compound	system	functional	remark	result
polar orthorhombic (Pca21) ZrO2 with uncompensated vacancies on 4.69% of the O sites	stress-free, Zr32O61 cell	r2SCAN meta-GGA	not checked against measurements	mean static k value at fixed strain 25.7; ε$_{∞}$ (mean) 5.73; static dielectric constant along the long a axis at fixed strain 22.5; static dielectric constant along b at fixed strain 27.5; static dielectric tensor component ε$_{33}$ at fixed strain, with 3 along the polar axis c 27.2
yttrium-doped HfO$_{2}$, monoclinic P21/c polymorph, 6.25% cation-site substitution, 1.56% of O sites vacant as compensation	clamped to the polar phase's (001) plane at -3% biaxial strain, in its own lowest orientation, one quasi-random Hf30Y2O63 cell	r2SCAN+rVV10	not checked against measurements	mean static k value at fixed strain 16.2; static permittivity normal to the film at fixed strain, with its long axis along the film's normal and its twofold axis in the film's plane 14.4; ε$_{∞}$ (mean) 4.58; minimum principal static dielectric constant (clamped, constant strain) 14.1; median principal value of the static relative permittivity tensor, constant strain 16.8; highest principal static relative permittivity at constant strain 17.8
monoclinic (P21/c) ZrO2 with Zn on 6.25% of the cation sites and compensating vacancies on 3.12% of the O sites	stress-free, one quasi-random Zr30Zn2O62 cell	DFT-LDA	-	mean static k value at fixed strain 19.0; minimum principal static dielectric constant (clamped, constant strain) 16.0; median principal value of the static relative permittivity tensor, constant strain 19.8; highest principal static relative permittivity at constant strain 21.0
monoclinic (P21/c) HfO2 with V on 6.25% of the cation sites and N on 3.12% of the anion sites	stress-free, one quasi-random Hf30V2O62N2 cell	r2SCAN meta-GGA	-	mean static k value at fixed strain 18.7; minimum principal static dielectric constant (clamped, constant strain) 16.0; median principal value of the static relative permittivity tensor, constant strain 19.9; highest principal static relative permittivity at constant strain 20.2
TiO$_{2}$ (rutile)	(111) film at -2% biaxial strain, space group C2/m, the ideal rutile cell's axes a ≤ b, single domain at 0 K and fixed strain	r2SCAN+rVV10 with PBEsol's Born charges and ε∞	this method missed its lab check; functionals disagree on whether it's polar; undoped rutile TiO2 comes out much too soft	average static permittivity ⟨ε$_{s}$⟩ 314; static dielectric constant ε$_{s}$ normal to the film plane 650; total (electronic + ionic) dielectric constant along a 292; static relative permittivity along the b axis 292; static relative permittivity along the c axis 359
polar orthorhombic HfO$_{2}$ (space group Pca2_1) with 6.25% of the cations replaced by Ta and 3.12% of the anions replaced by N	stress-free, one quasi-random Hf30Ta2O62N2 cell	DFT-LDA	-	mean static k value at fixed strain 21.9; static dielectric constant along the long a axis at fixed strain 19.6; static dielectric constant along b at fixed strain 24.1; static dielectric tensor component ε$_{33}$ at fixed strain, with 3 along the polar axis c 22.1
anatase TiO2 with 1 La for Ti and 1 Ta for Ti in 16 formula units	lowest arrangement found, stress-free, space group C2, the ideal anatase cell's axes a ≤ b, single domain at 0 K and fixed strain	DFT-LDA	the same calculation in r2SCAN+rVV10 missed its lab check; the cell is polar, so this may be a frozen ferroelectric's response	average static permittivity ⟨ε$_{s}$⟩ 32.9; total (electronic + ionic) dielectric constant along a 38.3; static relative permittivity along the b axis 38.3; static relative permittivity along the c axis 22.0
rutile TiO2 with 2 Al for Ti and 1 O vacancy in 8 formula units	lowest arrangement found, (110) film at +2% biaxial strain, space group Cm, the ideal rutile cell's axes a ≤ b, single domain at 0 K and fixed strain	DFT-LDA	the same calculation in r2SCAN+rVV10 missed its lab check; the cell is polar, so this may be a frozen ferroelectric's response; undoped rutile TiO2 comes out much too soft	average static permittivity ⟨ε$_{s}$⟩ 60.3; static dielectric constant ε$_{s}$ normal to the film plane 52.4; total (electronic + ionic) dielectric constant along a 48.5; static relative permittivity along the b axis 48.5; static relative permittivity along the c axis 83.8
tetragonal (P42/nmc) Hf0.5Zr0.5O2 with Sc on 6.25% of the cation sites and compensating vacancies on 1.56% of the O sites	clamped to the polar phase's (111) plane at -2% biaxial strain, in its own lowest orientation, one quasi-random Hf15Zr15Sc2O63 cell	r2SCAN meta-GGA	the same calculation in r2SCAN+rVV10 missed its lab check; the tetragonal cell is distorted, and is tetragonal only on average	mean static k value at fixed strain 34.3; strain-clamped static relative permittivity normal to the film, c axis at about 55° to the normal 33.0; minimum principal static dielectric constant (clamped, constant strain) 18.5; median principal value of the static relative permittivity tensor, constant strain 39.3; highest principal static relative permittivity at constant strain 45.2
tetragonal (P42/nmc) HfO2 with Si on 6.25% of the cation sites	clamped to the polar phase's (111) plane at +2% biaxial strain, in its own lowest orientation, one quasi-random Hf30Si2O64 cell	r2SCAN meta-GGA	the same calculation in r2SCAN+rVV10 missed its lab check; the tetragonal cell is distorted, and is tetragonal only on average	mean static k value at fixed strain 27.6; strain-clamped static relative permittivity normal to the film, c axis at about 55° to the normal 27.8; minimum principal static dielectric constant (clamped, constant strain) 20.8; median principal value of the static relative permittivity tensor, constant strain 29.9; highest principal static relative permittivity at constant strain 32.2
perovskite CaTiO$_{3}$:La,Al (2 La_Ca + 2 Al_Ti per 8 f.u.)	one quasi-random cell, stress-free, space group P1, pseudocubic axes a ≤ b ≤ c, single domain at 0 K and fixed strain	DFT-LDA	the same calculation in r2SCAN+rVV10 missed its lab check; the perovskite cell's tilts and polarity may come from its cation order; the cell is polar, so this may be a frozen ferroelectric's response; r2SCAN+rVV10 overestimates undoped CaTiO3's permittivity	average static permittivity ⟨ε$_{s}$⟩ 75.4; total (electronic + ionic) dielectric constant along a 70.2; static relative permittivity along the b axis 72.5; static relative permittivity along the c axis 83.7
La-doped m-ZrO$_{2}$ (P21/c, 6.25% cation substitution, charge-compensating vacancies at 1.56% of O sites, dopants sequentially filling neighboring cation planes normal to the polar-phase b axis)	stress-free, Zr30La2O63 cell	DFT-LDA	-	mean static k value at fixed strain 20.2; minimum principal static dielectric constant (clamped, constant strain) 16.9; median principal value of the static relative permittivity tensor, constant strain 21.2; highest principal static relative permittivity at constant strain 22.7